Calculated properties

hexagonal Cu2CdSn(11-20) surface (space group P-6m2), thickness t = 6.3 Å by MACE-MPA-0 (machine-learned potential) -> surface energy γ 0.7 J m-2
2H-SiC (space group P63mc), neutral C vacancy, under +1.5% of biaxial strain in the (0001) plane, 36-atom cell by DFT-HSE06 (remark: doubtful) -> total magnetic moment per cell 0.500 μB, largest local spin magnetic moment μ_spin 0.104 μB
tetragonal WRuO4 (space group P-42_1m), neutral O vacancy (VO) (next to 1 Ru and 2 W), supercell size: 24 atoms, reference: pure elements by vdW-DF2 (remark: doubtful: it includes the strain energy of another functional's geometry) -> E_f 4.2 eV
tetragonal BaSrZr2O6 (space group I-42m) by SevenNet-0 (machine-learned potential) -> formation energy from the elements -3.3 eV/atom
r-BN, nanosheet, 2-layer by DFT-HSE06 (remark: doubtful) -> E_vac − E_VBM 6.7 eV
trigonal TaSi5C6 (space group P3m1), N substituting for C (NC) (site 3 of 6), substitution level 1/24 by DFT-r2SCAN -> energy of substitution -0.9 eV
D022-TiGa3, neutral Ga vacancy (VGa) (site 2 of 2), 36-atom supercell by DFT-PBEsol -> D(E) averaged from about 0.4 eV below to about 0.4 eV above E_F 0.473 states/eV per atom
rhombohedral CSi3 (space group R3m), neutral Si vacancy (VSi) (next to 4 Si), 28-atom supercell by DFT-PBEsol (remark: doubtful) -> D(E) averaged from about 0.4 eV below to about 0.4 eV above E_F 0.175 states/eV per atom
tetragonal Sn3Si7 (space group I-4m2) by DFT-PBEsol -> D(E) averaged from about 0.4 eV below to about 0.4 eV above E_F 0.154 states/eV per atom
triclinic BiSb3Se3Te3 (space group P1), As substituting for Sb (AsSb) (next to 2 Se and 4 Te), substitution level 1/9 by PBE+D3(BJ) -> unit-cell edge length a 4.159 Å, lattice constant b 7.197 Å, lattice parameter c 10.10 Å, average nearest-neighbor distance at the 6-coordinate dopant site 2.884 Å, atomic volume change ΔΩ/Ω_0 -1.014 %
TaC, (001)-oriented film, around 9 angstroms thick, outermost tantalum swapped out for niobium by DFT (LDA) -> calculated energy gap 0.0 eV
monoclinic CdSbSe3 (space group C2/m), nanosheet, 2-layer by PBE0@PBE (remark: doubtful: the cells may differ in a second way, such as a distortion that only some of them made, so their differences needn't come from the stated change) -> E_vac − E_VBM 6.6 eV